Computed values

crystal  symmetry  functional  MLIP-relaxed volume (no DFT relaxation) [A^3/atom]  MLIP formation energy (MLIP-relaxed structure, no DFT relaxation) [eV atom⁻¹]  MLIP energy above competing phases (MLIP-relaxed structure, no DFT relaxation) [meV per atom]
monoclinic Mg3Al4O9  C2/m, #12  a learned potential, on a structure that the potential relaxed and DFT didn't  8.58  -3.298  92
orthorhombic TaNiIr  Imm2, #44  a learned potential, on a structure that the potential relaxed and DFT didn't  14.16  -0.435  90